Calculated properties

PET-MAD gives CoRuP2 (space group No. 11) (temperature: 1600) a maximum minus minimum axial CTE (300–1600 K, uMLIP MD) of 2.1 ×10⁻⁶ K⁻¹.